PBEsol (partly with r2SCAN force constants) + T-matrix and Boltzmann transport gives Ni on In's site in bixbyite In2O3 [Ia-3] (S6-symmetric In site, charge -1, 2 unpaired electrons, no free-carrier scattering) (remark: the same calculation in r2SCAN missed its lab check on dopants that give free carriers; the defect's scattering is probably a little low; leaves out scattering by the defect's spin or reorientation) a k_L (300 K, defect conc. 1e17 cm⁻³) of 12.8 W/m-K, a κ_lat(300 K) at a defect concentration of 1×10¹⁸ cm⁻³ of 12.8 W/m-K, a lattice thermal conductivity at 300 K for a defect concentration of 1 × 10¹⁹ cm⁻³ of 12.7 W/m-K, a κ_L at 300 K with 1 × 10²⁰ defects/cm³ of 12.3 W/m-K and a κ_L at 300 K with 1 × 10²¹ defects/cm³ of 9.89 W/m-K.

HSE06 gives a Mg substitutional on Al (MgAl) in theta-Al2O3 (charge 0, spin 1/2, on the Al site with 6 O at a mean 1.93 Å, about C1 symmetry, nucleus: O with 3 Al at 1.77 to 1.89 Å, 3.08 Å from the atom with the most spin) (remark: HSE06, which gave the structure, may spread the hole too far) a ¹⁷O isotropic hyperfine coupling constant of -2.80 MHz, an A_dip(¹⁷O) (A∥ = A_iso + 2A_dip) of -3.69 MHz, a quadrupolar coupling constant χ of oxygen-17 of 2.72 MHz, an asymmetry parameter of the electric-field-gradient (EFG) tensor of 0.28, an atomic spin population (Voronoi partitioning) of 0.019 electrons and a site-projected net spin of s character (PAW sphere) of 0.001 electrons.

harmonic transition-state theory on r2SCAN+rVV10//rev-vdW-DF2 gives the reaction SiH3Cl* → SiH3* + Cl* on Si-terminated MnP-type RhSi(011) (axes b < a < c) precovered with 8.8 Cl per nm² (A = 1.58 nm²) (remark: the same calculation in rev-vdW-DF2 missed its lab check on clean surfaces' barriers) a log10(k_f/s⁻¹) at 200 °C of -5.7, a log10(k_f/s⁻¹) at 300 °C of -2.6, a log10(k_f/s⁻¹) at 400 °C of -0.5, a common logarithm of the rate constant of the back reaction in s⁻¹ per site, at 300 °C and unit coverages of -4.3 and a base-10 logarithm of the reaction probability per incident gas molecule at 300 °C, if not blocked by the layer of -15.7.

HISS gives V_O plus 2 N replacing 2 neighboring O, near the a-SiO2/a-InGaZnO4 heterointerface (2.2 Å from interface 1 on the amorphous InGaZnO4 side) (remark: one site in one model; shallow levels aren't counted) a lowest-formation-energy charge state with the Fermi level at the valence band edge of amorphous InGaZnO4 of 2 e and a stable charge state with the Fermi level at the conduction band minimum of a-InGaZnO4 of 0.00 e.

r2SCAN+rVV10 predicts that the band of the bend of SiH bonded to three Rh (2 modes per cell) at the reacting site after the step SiH2Cl* → SiH2* + Cl* (earlier: SiH2Cl2 dissociates at its bond to Cl) on bare Rh(111) surface (simulation cell of 1.0 nm²) (remark: not checked against measurements; the product may have lower forms) has an infrared intensity I_⊥ (per cell, field perpendicular to the surface plane) of 0.4 km/mol.

RPBE//rev-vdW-DF2 gives SiICH3(ads) on TiSi2(021) (C49 structure, Si termination, a < c < b) (remark: the same calculation in rev-vdW-DF2 missed its lab check; some starts fell apart, so it may be short-lived) a formation energy (gas-phase reference states: CH4, SiH4, HI, H2) of -0.56 eV.

TASK predicts that C on O's site near the interface of amorphous Al2O3 on β-Ga2O3(-201) (β-Ga2O3, 0.8 Å from interface 1) (remark: one site in one model; shallow levels aren't counted; the defect moves or rebonds away from this site; includes a wider rearrangement of the stack) has a stable charge state at E_F = VBM of β-Ga2O3 of 6 e and an equilibrium charge state for E_F at E_C of β-Ga2O3 of -1 e.

LC-ωPBE-D3(BJ)/SMD//B3LYP-D4 with no outer waters predicts that the aqueous conversion of [Ce(H2NSO3)(H2O)8]²⁺ (tricapped trigonal prismatic, doublet, ligand bound by 1 sulfuryl O) to [Ce(H2NSO3)(H2O)7]²⁺ (dodecahedral, doublet, ligand bound by 1 sulfuryl O) (balanced by liquid water; ligand, in any protonation state: sulfamate) (remark: not checked against measurements) has a standard-state Gibbs free energy change (25 °C) of -4.9 kJ mol⁻¹.

r2SCAN predicts that an O atom (bonded to 1 Ga and 2 Zn; 2.76 Å from the defect) at an O vacancy (charge 0; the missing O was bonded to 1 Ga and 2 Zn; nearest metals Ga at 1.5 Å, Zn at 1.5 Å, Zn at 1.9 Å, Ga at 3.0 Å and Zn at 3.3 Å) in amorphous Ga-Zn-O with Ga:Zn = 1:2 (remark: not checked against measurements; a learned potential made the glass; with the core hole its sign may differ) has an initial-state ΔBE(O 1s) vs. the O mean in the defect-free film of -0.65 eV and an initial-state ΔBE(O 1s) vs. the same atom without the defect of 0.15 eV.

detailed balance with unit sticking on rev-vdW-DF2 gives Al(N(CH3)2)2Cp adsorbed on Al-terminated D023-ZrAl3(110) (remark: this method missed its lab check on binding energies) a log10(k_d/s⁻¹) for desorption at 200 °C of -10.9, a log10(k_d/s⁻¹) for desorption at 300 °C of -5.3 and a log10(k_d/s⁻¹) for desorption at 400 °C of -1.5.

PBEsol on rescaled r2SCAN geometries gives the bound O–vacancy pair, with the vacancy on the W site, in WN [Pm-3m, cubic] (O coordination: 3 W, host N off-site) (remark: not checked against measurements; the lowest interstitial has a host atom off its site, which may take a high barrier to reach; in the undisturbed crystal it would dissolve less, bind to vacancies much more strongly and perhaps move faster) an interstitial O–vacancy binding energy without zero-point correction (positive = attractive) of 2.51 eV and an E_b(O–vacancy) for interstitial O (positive = bound, incl. r²SCAN ZPE) of 2.50 eV.

transition-state theory with Eckart tunneling on ωB97M-V//ωB97X-D3(BJ) gives the gas-phase proton-transfer reaction SiH3N(CH3)2 + PH3 → CH3N(CH3)SiH2PH2 + H2 (remark: this method missed its lab check on rates) a log₁₀[k_∞(100 °C)/(cm³ molec⁻¹ s⁻¹)] of -45.0, a log₁₀[k_∞(200 °C)/(cm³ molec⁻¹ s⁻¹)] of -38.6, a log₁₀[k_∞(300 °C)/(cm³ molec⁻¹ s⁻¹)] of -34.4 and a log₁₀[k_∞(400 °C)/(cm³ molec⁻¹ s⁻¹)] of -31.4.